the reactant complex of the gas-phase abstraction Rh(Me-amd)(CO)2 + F → Rh(CH3NC(CH2)NCH3)(CO)2 + HF, doublet; Me-amd: N,N'-dimethylacetamidinate by r2SCAN-D4//ωB97X-D3(BJ) (remark: not checked against measurements) → ΔH(298 K) relative to separated reactants -236.7 kJ/mol
intermediate of the gas-phase oxidative addition Ru(acac)2(CO) + N2H4 → Ru(acac)2(NH2)2(CO), singlet, with both the old and the new bonds; acac: acetylacetonate by ωB97M-V//ωB97X-D3(BJ) (remark: not checked against measurements) → ΔH(298 K) relative to separated reactants -36.9 kJ/mol
an intermediate of the gas-phase ligand exchange ZrF4 + BCl3 → ZrClF3 + BCl2F, singlet, with both the old and the new bonds by r2SCAN-D4//ωB97X-D3(BJ) (remark: not checked against measurements) → ΔH(298 K) relative to separated reactants -47.2 kJ/mol
reactant complex (RC) for the abstraction Ta(CH<sub>3</sub>)<sub>3</sub>Cl<sub>2</sub>(g) + NH<sub>2</sub>(g) → Ta(CH<sub>2</sub>)(CH<sub>3</sub>)<sub>2</sub>Cl<sub>2</sub>(g) + NH<sub>3</sub>(g), doublet by PBE0-D3(BJ)//ωB97X-D3(BJ) (remark: not checked against measurements) → ΔH(298 K) relative to separated reactants -105.4 kJ/mol
pre-reaction complex of the gas-phase ligand exchange SnH<sub>3</sub>(CH<sub>3</sub>) + AlH<sub>3</sub> → SnH<sub>4</sub> + AlH<sub>2</sub>(CH<sub>3</sub>), singlet by r2SCAN-D4//ωB97X-D3(BJ) (remark: not checked against measurements) → ΔH(298 K) relative to separated reactants -40.8 kJ/mol
reactant complex of the gas-phase abstraction TiCpCl3 + SiCl3 → TiCpCl2 + SiCl4, doublet by r2SCAN-D4//ωB97X-D3(BJ) (remark: not checked against measurements) → ΔH(298 K) relative to separated reactants -17.4 kJ/mol
initial complex formed between RuO(NH<sub>2</sub>)<sub>2</sub>F<sub>2</sub> and NH<sub>3</sub> in the gas phase before protolytic cleavage to RuO(NH<sub>2</sub>)<sub>3</sub>F and HF, singlet by PW6B95-D3(BJ)//ωB97X-D3(BJ) (remark: not checked against measurements) → ΔH(298 K) relative to separated reactants -23.8 kJ/mol
post-reaction complex of the ligand exchange WOF<sub>4</sub> + GeH<sub>4</sub> → WH(O)F<sub>3</sub> + GeH<sub>3</sub>F in the gas phase, singlet by ωB97M-V//ωB97X-D3(BJ) (remark: not checked against measurements) → ΔH(298 K) relative to separated reactants 25.2 kJ/mol
initial complex formed between MoO<sub>2</sub>(OH)Br and H<sub>2</sub>O in the gas phase before protolytic cleavage to MoO<sub>2</sub>(OH)<sub>2</sub> and HBr, singlet by r2SCAN-D4//ωB97X-D3(BJ) (remark: not checked against measurements) → ΔH(298 K) relative to separated reactants -39.8 kJ/mol
the reactant complex of the gas-phase oxidative addition TaHCp2 + Si2H6 → TaH(SiH3)2Cp2, triplet by r2SCAN-D4//ωB97X-D3(BJ) (remark: not checked against measurements; strong spin-orbit coupling is left out) → ΔH(298 K) relative to separated reactants -9.0 kJ/mol
the reactant complex of the gas-phase abstraction Ni(dmap)2 + OH → Ni(CH3N(CH2)CH2CH(CH3)O)(dmap) + H2O, doublet; dmap: 1-dimethylamino-2-propoxide by ωB97M-V//ωB97X-D3(BJ) (remark: not checked against measurements) → ΔH(298 K) relative to separated reactants -136.7 kJ/mol
reactant complex of the gas-phase ligand exchange Co(acac)2 + BCl3 → Co(acac)Cl + BCl2OC(CH3)(CHC(CH3)(O)), quartet; acac: acetylacetonate by r2SCAN-D4//ωB97X-D3(BJ) (remark: not checked against measurements) → ΔH(298 K) relative to separated reactants -24.8 kJ/mol
product complex of the gas-phase abstraction Ru(Me-amd)2(CO)2 + OH → Ru(CH3NC(CH3)NCH2)(Me-amd)(CO)2 + H2O, doublet; Me-amd: N,N'-dimethylacetamidinate by PW6B95-D3(BJ)//ωB97X-D3(BJ) (remark: not checked against measurements) → ΔH(298 K) relative to separated reactants -159.3 kJ/mol
reactant complex (RC) for the abstraction RuH<sub>2</sub>(PF<sub>3</sub>)<sub>4</sub>(g) + H(g) → RuH(PF<sub>3</sub>)<sub>4</sub>(g) + H<sub>2</sub>(g), doublet by PW6B95-D3(BJ)//ωB97X-D3(BJ) (remark: not checked against measurements) → ΔH(298 K) relative to separated reactants -1.3 kJ/mol
intermediate of the gas-phase ligand exchange Rh(hfac)(CO)2 + BH3 → RhH(CO)2 + BH2OC(CF3)(CHC(CF3)(O)), singlet, with both the old and the new bonds; hfac: hexafluoroacetylacetonate by PBE0-D3(BJ)//ωB97X-D3(BJ) (remark: not checked against measurements) → ΔH(298 K) relative to separated reactants -72.3 kJ/mol
the product complex of the gas-phase ligand exchange GaF3 + SiCl(CH3)3 → GaClF2 + SiF(CH3)3, singlet by PBE0-D3(BJ)//ωB97X-D3(BJ) (remark: not checked against measurements) → ΔH(298 K) relative to separated reactants -146.9 kJ/mol
an intermediate of the gas-phase ligand exchange Ru(acac)2(CO)2 + Al(CH3)2Cl → Ru(acac)Cl(CO)2 + Al(acac)(CH3)2, singlet, with both the old and the new bonds; acac: acetylacetonate by PBE0-D3(BJ)//ωB97X-D3(BJ) (remark: not checked against measurements) → ΔH(298 K) relative to separated reactants -89.2 kJ/mol
reactant complex of the gas-phase protolysis MoOCl<sub>3</sub> + CH<sub>3</sub>CH(CH<sub>3</sub>)OH → MoO(CH<sub>3</sub>CH(CH<sub>3</sub>)O)Cl<sub>2</sub> + HCl, doublet by ωB97M-V//ωB97X-D3(BJ) (remark: not checked against measurements) → ΔH(298 K) relative to separated reactants -112.3 kJ/mol
the product complex of the gas-phase ligand exchange Sn(CH3)2Cl2 + Al(CH3)3 → Sn(CH3)3Cl + Al(CH3)2Cl, singlet by r2SCAN-D4//ωB97X-D3(BJ) (remark: not checked against measurements) → ΔH(298 K) relative to separated reactants -127.0 kJ/mol
intermediate of the gas-phase reaction Hf(N(CH3)2)4 + Si(NH2)4 → Hf(N(CH3)2)3(NH2) + Si(NH2)3(N(CH3)2), singlet, with both the old and the new bonds; second reactant: a molecular model of an amino group; surface modeled: silicon nitride by PW6B95-D3(BJ)//ωB97X-D3(BJ) (remark: not checked against measurements) → ΔH(298 K) relative to separated reactants -83.4 kJ/mol
the product complex of the gas-phase ligand exchange WF6 + Ga(CH3)3 → W(CH3)F5 + Ga(CH3)2F, singlet by PBE0-D3(BJ)//ωB97X-D3(BJ) (remark: not checked against measurements) → ΔH(298 K) relative to separated reactants -59.2 kJ/mol
reactant complex of the gas-phase protolysis Cu(dmap)2 + CH3CH(CH3)OH → Cu(CH3CH(CH3)O)(dmap) + Hdmap, doublet; Hdmap: 1-dimethylamino-2-propanol, dmap: 1-dimethylamino-2-propoxide by ωB97M-V//ωB97X-D3(BJ) (remark: not checked against measurements) → ΔH(298 K) relative to separated reactants -51.4 kJ/mol
the reactant complex of the gas-phase protolysis InCl3 + CH3SH → In(CH3S)Cl2 + HCl, singlet by PBE0-D3(BJ)//ωB97X-D3(BJ) (remark: not checked against measurements) → ΔH(298 K) relative to separated reactants -90.3 kJ/mol
product-side complex on the gas-phase silylation pathway from Zn(C<sub>2</sub>H<sub>5</sub>)<sub>2</sub> + Si<sub>2</sub>Cl<sub>6</sub> to Zn(SiCl<sub>3</sub>)(C<sub>2</sub>H<sub>5</sub>) + SiCl<sub>3</sub>CH<sub>2</sub>CH<sub>3</sub>, singlet by ωB97M-V//ωB97X-D3(BJ) (remark: not checked against measurements) → ΔH(298 K) relative to separated reactants -113.5 kJ/mol
entrance-channel complex of the gas-phase IrCl₃ + H₂O₂ → Ir(OOH)Cl₂ + HCl protolysis, S = 1 by r2SCAN-D4//ωB97X-D3(BJ) (remark: not checked against measurements; strong spin-orbit coupling is left out) → ΔH(298 K) relative to separated reactants -104.8 kJ/mol
pre-reactive complex in the gas-phase reaction of MoO<sub>2</sub>Br<sub>2</sub> with Si(NH<sub>2</sub>)<sub>3</sub> to give MoOBr<sub>2</sub> and Si(O)(NH<sub>2</sub>)<sub>3</sub>, doublet; second reactant: a molecular model of a K centre, which is a threefold Si with an unpaired electron; surface modeled: silicon nitride by ωB97M-V//ωB97X-D3(BJ) (remark: not checked against measurements) → ΔH(298 K) relative to separated reactants -136.3 kJ/mol
the reactant complex of the gas-phase oxidative addition Rh(CH2CHCH2)(CO) + CH3OH → RhH(CH2CHCH2)(CH3O)(CO), singlet by r2SCAN-D4//ωB97X-D3(BJ) (remark: not checked against measurements) → ΔH(298 K) relative to separated reactants -83.4 kJ/mol
reactant complex of the gas-phase protolysis Cu(iPr-amd) + HN(CH3)2 → Cu(N(CH3)2) + HiPr-amd, singlet; HiPr-amd: N,N'-diisopropylacetamidine, iPr-amd: N,N'-diisopropylacetamidinate by PW6B95-D3(BJ)//ωB97X-D3(BJ) (remark: not checked against measurements) → ΔH(298 K) relative to separated reactants -121.3 kJ/mol
gas-phase adduct of RuH<sub>2</sub>(PF<sub>3</sub>)<sub>3</sub> with CH<sub>3</sub>OH preceding oxidative addition to form RuH<sub>3</sub>(CH<sub>3</sub>O)(PF<sub>3</sub>)<sub>3</sub>, singlet by PW6B95-D3(BJ)//ωB97X-D3(BJ) (remark: not checked against measurements) → ΔH(298 K) relative to separated reactants -76.3 kJ/mol
pre-reaction complex of the gas-phase insertion Ta(CH<sub>3</sub>)<sub>3</sub>Cl<sub>2</sub> + SiHCl → Ta(SiHCl<sub>2</sub>)(CH<sub>3</sub>)<sub>3</sub>Cl, singlet by r2SCAN-D4//ωB97X-D3(BJ) (remark: not checked against measurements) → ΔH(298 K) relative to separated reactants -84.3 kJ/mol
reactant complex of the gas-phase abstraction Rh(EtCp)(cod) + CH3 → Rh(cyclo[C(CH2CH2)CHCHCHCH])(cod) + CH4, doublet; cod: 1,5-cyclooctadiene by ωB97M-V//ωB97X-D3(BJ) (remark: not checked against measurements) → ΔH(298 K) relative to separated reactants -3.3 kJ/mol
complex formed by YCl<sub>3</sub> and SiH<sub>3</sub>N(CH<sub>3</sub>)<sub>2</sub> in the gas phase before they exchange ligands to produce Y(N(CH<sub>3</sub>)<sub>2</sub>)Cl<sub>2</sub> and SiH<sub>3</sub>Cl, singlet by ωB97M-V//ωB97X-D3(BJ) (remark: not checked against measurements) → ΔH(298 K) relative to separated reactants -142.0 kJ/mol